DFT results

NaP₁₅ [P1̄], substitutional Se on the P site (Se_P), site multiplicity 2, Wyckoff letter i, coordinates 0.11, 0.91, 0.35 by r²SCAN+rVV10 with HSE06 band edges → luminescence band width at 300 K for capture of a hole by the defect with charge 0 0.40 eV
Bi₂Si₃O₉ [P6₃/m], substitutional P on the Si site (P_Si) by r²SCAN with HSE06 band edges → luminescence band width at 300 K for capture of a hole by the defect with charge 0 0.72 eV
Lu2Si2O7 [C2/m], Al on Si's site by r²SCAN with HSE06 band edges → full width at half maximum of the emission band at 300 K for electron capture at charge 0 0.61 eV
3R-AgInO₂, Ag-on-In antisite defect (Ag_In) by r²SCAN with HSE06 band edges → full width at half maximum of the emission band at 300 K for electron capture at charge +1 0.35 eV
chalcopyrite AgGaS2 [I-42d], interstitial S by HSE → full width at half maximum of the emission band at 300 K for electron capture at charge +1 0.33 eV
monoclinic SiAs [C2/m], C on As's site, site 4i at 0.33 0 0.33 by r²SCAN+rVV10 with HSE06 band edges → full width at half maximum of the emission band at 300 K for electron capture at charge 0 0.21 eV
Ruddlesden-Popper Ba2SnO4 [I4/mmm], Gd on Ba's site by r²SCAN with HSE06 band edges → luminescence band width at 300 K for capture of a hole by the defect with charge -1 0.58 eV
Ba3P2Se8 [P21/c], Na on Ba's site, site 4e at 0.42 0.52 0.33 by r²SCAN+rVV10 with HSE06 band edges → full width at half maximum of the emission band at 300 K for electron capture at charge 0 0.50 eV
karrooite (MgTi₂O₅), substitutional Li on the Mg site (Li_Mg) by r²SCAN with HSE06 band edges (remark: further charges may be stable) → full width at half maximum of the emission band at 300 K for electron capture at charge 0 0.80 eV
Cd₂B₂O₅ [P1̄], Cd vacancy (V_Cd), site multiplicity 2, Wyckoff letter i, coordinates 0.23, 0.35, 0.09 by r²SCAN with HSE06 band edges (remark: further charges may be stable) → full width at half maximum of the emission band at 300 K for electron capture at charge -1 0.77 eV
SrCa3O4 [Pm-3m], Li on Ca's site by r²SCAN with HSE06 band edges (remark: further charges may be stable) → full width at half maximum of the emission band at 300 K for electron capture at charge 0 0.55 eV
Ag2SnGeS4 [Pmn21], N on S's site, site 2a at 0 0.66 0.61 by r²SCAN with HSE06 band edges → full width at half maximum of the emission band at 300 K for electron capture at charge 0 0.34 eV
Ruddlesden-Popper Sr₂SnO₄ [I4/mmm], Sn self-interstitial (Snᵢ) by r²SCAN with HSE06 band edges (remark: further charges may be stable) → full width at half maximum of the emission band at 300 K for electron capture at charge +4 0.70 eV
Ba(AsF₆)F [P1̄], substitutional K on the Ba site (K_Ba) by r²SCAN with HSE06 band edges → full width at half maximum of the emission band at 300 K for electron capture at charge 0 1.03 eV
2H-SiC [P6₃mc], H interstitial (Hᵢ) by r²SCAN with HSE06 band edges → full width at half maximum of the emission band at 300 K for electron capture at charge 0 0.59 eV
V₂O₅ [Cc], substitutional Si on the vanadium site (Si_V), site 4a: 0 0.13 0 by r²SCAN with HSE06 band edges → full width at half maximum of the emission band at 300 K for electron capture at charge 0 0.68 eV